First-principles data

With ωB97X-D3(BJ), we obtain for the gas-phase addition W((CH3)3CN)2(N(CH3)2)2 + SiH2Cl2 → W(SiH2ClNC(CH3)3)((CH3)3CN)(N(CH3)2)2Cl a Hirshfeld charge on the W in the first reactant of 0.65 e, a Si-Cl distance (reacting bond in the second reactant) of 2.04 Å, a Si-Cl Mayer bond order (reacting bond in the second reactant) of 1.18 and a Hirshfeld charge on the Si in the second reactant of 0.35 e.